## CuGe2LuNi (#119)
MACE-MPA-0 (machine-learned potential) results
volume: 16.1 A^3/atom

## RhZn13 (#12)
HSEsol results
volume: 14.2 A^3/atom

## MoN4Ru2V (#156)
MACE-MPA-0 (machine-learned potential) results
volume: 9.4 A^3/atom

## CdCu2SnTe4 (#39)
r2SCAN results
volume: 30.4 A^3/atom

## NbSi2O6 (P-31m), +1.5% uniaxial strain along [0001]
PET-MAD-S 1.6 (machine-learned potential) results
volume: 9.1 A^3/atom

## NiAs-type barium oxide (#194), under 12 GPa pressure
rigid-ion Morse (force field) results
volume: 17.9 A^3/atom

## Sc2Se2Te (#71), biaxially strained by -1% in the (001) plane
PBEsol results
volume: 25.5 A^3/atom

## Ga2Al4N3As3 (Cm)
PBEsol results
volume: 16.0 A^3/atom

## As4Ga3In5P4 (#8), biaxially strained by +0.5% in the (010) plane
SevenNet-0 (machine-learned potential) results
volume: 25.7 A^3/atom

## Ge2LuPt2 (#139)
PBEsol results
volume: 17.9 A^3/atom

## Al2SeTeZr2 (#99)
revTPSS results
volume: 21.5 A^3/atom

## C14H18Br2At2N2 (#2)
r2SCAN results
volume: 13.3 A^3/atom

## CaPtRuSi2 (#119)
SevenNet-l3i5 (machine-learned potential) results
volume: 17.3 A^3/atom

## Ba2CoNPt (#123)
PBEsol results
volume: 21.8 A^3/atom

## Au2CoO2Se2Sr2 (#139)
PBEsol results
volume: 17.2 A^3/atom

## BiMnO3 (C2/c), spins ferromagnetic
r2SCAN results
volume: 12.2 A^3/atom